{"formula": "ScPb2TaO6", "sg": "Pmm2, No. 25", "xc": "GGA-PBEsol", "lowest optical phonon at the zone centre (negative if imaginary) [cm⁻¹]": -80.58, "mean electronic relative permittivity": 6.431, "long-wavelength refractive index (mean over directions)": 2.536, "experiment": "ScPb2TaO6 (perovskite): refractive index = 2.489 (single crystal, at 590 nm, prism critical angle)"}
{"formula": "LiTaO3", "sg": "P4/mbm", "xc": "DFT-LDA", "calculated band gap [eV]": 2.3, "experiment": "LiTaO3 (R3c): band gap = 4.7 eV"}
{"formula": "Pb2HgSn2Te5", "sg": "P4mm, No. 99", "xc": "PET-MAD-S 1.6 (machine-learned potential)", "formation energy [eV per atom]": -0.2}
{"formula": "CoNiGeSi", "sg": "P21, No. 4", "case": "+2% equibiaxial strain in (001), other strain components zero", "xc": "PET-OMat-S (machine-learned potential)", "energy relative to the unstrained cell [meV/atom]": 10.26, "mean in-plane stress, positive in tension [GPa]": 6.415}